{"formula": "2H-molybdenum(IV) selenide", "case": "point defect W_Mo, with the pure elements as reservoirs", "xc": "rev-vdW-DF2 with HSE06 band edges", "remark": "not checked against measurements", "ΔHf (EF = E_VBM + Eg/2) [eV]": 0.37, "defect charge state q (EF at midgap) [e]": 0.00}
{"formula": "alpha-GeTe", "sg": "R3m", "case": "interstitial Ru, with the pure elements as reservoirs", "xc": "HSE06", "remark": "a lower state may be missing; a hybrid suits this metal reservoir poorly; not checked against measurements", "ΔHf (EF = E_VBM + Eg/2) [eV]": 1.04, "defect charge state q (EF at midgap) [e]": 0.00, "ΔEf(q = +1) with the Fermi energy at the VBM [eV]": 1.03, "ΔEf(q = 0) with the Fermi energy at the VBM [eV]": 1.04, "ΔEf(q = -1) with the Fermi energy at the VBM [eV]": 1.48, "ΔEf(q = -2) with the Fermi energy at the VBM [eV]": 2.03}